Simulation summary

ferroelectric orthorhombic HfO2, F_O-C_O, charge 0, spin 1/2, on the O site with 3 Hf at a mean 2.10 Å and the O site with 4 Hf at a mean 2.18 Å, about C1 symmetry, nucleus: C with 4 Hf at 2.14 to 2.23 Å, part of the defect and with the most spin by hybrid DFT (HSE06) (remark: this charge is never the stable one; the electron may be partly the host's own) → ¹³C Fermi contact term a 31.5 MHz, ¹³C anisotropic hyperfine parameter b (A∥ = a + 2b) 59.0 MHz, net unpaired spin inside the atomic Voronoi polyhedron 0.681 electrons, net s-electron spin within the atom's projector augmented-wave sphere 0.016 electrons, local p-channel spin population (PAW-sphere projection) 0.342 electrons
reaction Ni(iPr-dad)2* → Ni(CH3CH(CH3)NCHCHNC(CH3)CH3)(iPr-dad)* + H* on Ni/Si-terminated NiSi(111) precovered with 3.9 CH3 per nm², 1.54 nm² cell, iPr-dad: 1,4-diisopropyl-1,4-diazabutadiene by rev-vdW-DF2 (remark: this method missed its lab check on clean surfaces' barriers; it binds differently on the clean surface) → ΔEa,app (covered − clean), with gas-phase reference states 1.10 eV
MoN (space group Pnma), P_i defect, energetically most favorable site, P dislodges N and takes its place, 6 Mo and 7 N around P, host N moved off regular sites by DFT (r2SCAN) → Bader charge on P -0.90 e, P Bader volume 13.5 Å^3
gas-phase dissociation Co(CO)(NO)(py) → Co(NO)(py) + CO, py: pyridine by PBE0-D3(BJ)//ωB97X-D3(BJ) (remark: not checked against measurements; the double hybrid and the other functionals disagree) → energy required to break the bond at T = 0 K 1.37 eV
SiH3Cl* → SiH3* + Cl* on CoSi(100) (Co/Si-terminated) with 1.3 nm⁻² of preadsorbed N,N'-diisopropylacetamidinate, 1.56 nm² cell, iPr-amd: N,N'-diisopropylacetamidinate by rev-vdW-DF2 (remark: not checked against measurements; it may split as it lands) → ΔEr (each adsorbed species calculated separately) -0.21 eV
gaseous GeH(NMe2)2, name: bis(dimethylamido)hydridogermanium by G0W0@ωB97X-D3(BJ)//ωB97X-D3(BJ) (remark: not checked against measurements) → binding energy of occupied level 13 counted down from the HOMO, degenerate levels counted once 15.3 eV, binding energy of occupied level 14 counted down from the HOMO, degenerate levels counted once 15.4 eV, binding energy of occupied level 15 counted down from the HOMO, degenerate levels counted once 15.8 eV, binding energy of occupied level 16 counted down from the HOMO, degenerate levels counted once 17.4 eV, binding energy of occupied level 17 counted down from the HOMO, degenerate levels counted once 20.0 eV, binding energy of occupied level 18 counted down from the HOMO, degenerate levels counted once 20.6 eV
amorphous In-Ga-Zn oxide (In:Ga:Zn = 3:2:1), 13 O atoms (those within 4 Å of the defect) at interstitial H (charge -1; as H on metal; nearest metals In at 1.8 Å, In at 2.2 Å, Zn at 2.8 Å, In at 3.2 Å and Ga at 3.4 Å) by DFT (r2SCAN) (remark: not checked against measurements; a learned potential made the glass; usually not the lowest form at this charge; without the cell's charged background, about 0.2 eV higher per unit of positive charge) → site-averaged initial-state O 1s CLBE shift relative to the same sites without the defect -0.20 eV
aqueous cleavage of the Ge-Ge bond of GeH2-Ge on an edge of a ten-atom cage cut from germanium and capped with H, as on a (100) face (a cluster model of germanium) by water, adduct-free direct route in pure H₂O, 3 explicit waters in addition to the reactants by ωB97M-V/SMD//B3LYP-D4 (remark: this method missed its lab check; rough, as its top isn't a saddle; ωB97M-V's barriers for Ge and SiGe are far above those from measured etch rates) → gas-phase electronic term ΔE‡_gas of the Gibbs energy of activation at 25 °C 216.6 kJ mol⁻¹, continuum solvation contribution to ΔG‡ at 25 °C -89.9 kJ mol⁻¹, ΔZPE term of the free-energy barrier ΔG‡ at 25 °C -2.7 kJ mol⁻¹, thermal enthalpy term ΔH‡_therm of the Gibbs energy of activation at 25 °C 2.5 kJ mol⁻¹, activation entropy term −TΔS‡ at 25 °C 38.1 kJ mol⁻¹
gaseous TaCl4(NC4H8), name: tetrachloro(pyrrolidino)tantalum by G0W0@ωB97X-D3(BJ)//ωB97X-D3(BJ) (remark: not checked against measurements) → binding energy of occupied level 7 counted down from the HOMO, degenerate levels counted once 12.7 eV, binding energy of occupied level 8 counted down from the HOMO, degenerate levels counted once 13.0 eV, binding energy of occupied level 9 counted down from the HOMO, degenerate levels counted once 13.0 eV, binding energy of occupied level 10 counted down from the HOMO, degenerate levels counted once 13.3 eV, binding energy of occupied level 11 counted down from the HOMO, degenerate levels counted once 13.3 eV, binding energy of occupied level 12 counted down from the HOMO, degenerate levels counted once 13.3 eV
hydroxyl-covered (0001) face of alpha-Al2O3 bearing 15.3 bridged OH groups per square nanometre, C atom (in a molecule with no bond to the surface; bonded to H and 2 C; one of 5 alike) of intact adsorbed benzaldehyde, coverage = 0.73/nm2 by r2SCAN ΔSCF on r2SCAN+rVV10 geometries (remark: its lab check passed, but had no case like this; less sure, as electrons probably drifted into a level that the hole pulls down) → EB(C 1s) (adsorbate-free surface E_vac = 0, calibrated to one experimental line) 289.60 eV
amorphous In-Zn oxide (In:Zn = 2:1), O atom (of a hydroxyl; neighbours Zn at 1.98 Å (which has 5 O), Zn at 2.19 Å (5 O), In at 2.28 Å (4 O); H at 0.976 Å; 0.98 Å from the defect) at interstitial H (charge -1; as a hydroxyl; nearest metals Zn at 2.5 Å, Zn at 2.7 Å, In at 2.7 Å, In at 3.0 Å and In at 3.0 Å) by r2SCAN ΔSCF (remark: a learned potential made the glass; the structure isn't a minimum in HSE06; it may ionize in a larger cell; metals trap two of the electrons, and in HSE06 such forms are almost never as stable as charge +1; includes a lasting rearrangement of the glass; without the cell's charged background, about 0.2 eV higher per unit of positive charge) → O 1s core-level shift (CLS) from the mean O binding energy in the pristine film 0.87 eV
gas-phase oxidative addition Ir(EtCp)(CO) + CH3OH → IrH(CH3O)(EtCp)(CO) by ωB97X-D3(BJ) → Ir Hirshfeld charge (product) 0.20 e
gas-phase protonolysis Ir(hfac)(CO)2 + N2H4 → Ir(NH2NH)(CO)2 + Hhfac, Hhfac: hexafluoroacetylacetone (enol), hfac: hexafluoroacetylacetonate by r2SCAN-D4//ωB97X-D3(BJ) (remark: the same calculation in ωB97M-V missed its lab check on transition metals' reaction enthalpies) → ΔH_rxn at 298 K 73.3 kJ mol⁻¹
O/H:Ge(100)-(2×1) (one H on every dimer atom, 3.1 O nm⁻²), simulation cell with a 1.28 nm² cross-section parallel to the surface by rev-vdW-DF2//r2SCAN+rVV10 (remark: a rebuilt layer, which a real surface needn't reach; r2SCAN+rVV10 missed its lab check on level shifts) → vacuum potential energy step change from the unmodified surface, relative to the deep-slab potential 0.19 eV
OH⁻-induced splitting of Ga(OH)2(H2O)-AsH2 (GaAs model cluster) at its Ga–As bond under aqueous conditions, no further explicit solvent waters, etchant at 1 M, hydrolysis pathway by r2SCAN-D4/SMD//B3LYP-D4 (remark: this method missed its lab check; the metal has fewer neighbors than in many solids, so may react far more easily than its film; the metal may hold too few waters; with so few waters the barrier may be far off; ωB97M-V's barriers on metals are below measured ones) → log10 of the per-bond transition state theory rate in s⁻¹ at 25 °C in 1 M etchant -3.8
regular Si atom (as a self-trapping site) near the interface of HfO2/SiO2 on Si0.75Ge0.25(001) strained to Si, 0.2 Å into the amorphous HfO2 from interface 2, the first interface of SiO2 with HfO2, at a site bonded to 4 O, Fermi level at the VBM of Si0.75Ge0.25 by DFT (r2SCAN) (remark: one site in one model; not checked against measurements) → E_f(q = 0) relative to the neutral as-built site 0.00 eV